Compound	Symmetry	Functional	Remark	Result
MgIn2N2	R-3m	DFT (r2SCAN)	-	crystal density 6.43 g cm⁻³; energy relative to competing phases 12 meV/atom; cohesive energy E_c 3.57 eV atom⁻¹
orthorhombic Al₆Fe₆Ho	Immm	DFT (r2SCAN)	-	V/N 14.1 Å3/atom
monoclinic Cu₂SiSe₃(1 3 3̄) slab	Cc	r²SCAN+rVV10	may be polar	surface energy per unit area 0.52 J m⁻²
Rh2CuZn3	Cmmm	DFT (r2SCAN)	-	net magnetic moment μ 0.00 Bohr magnetons per atom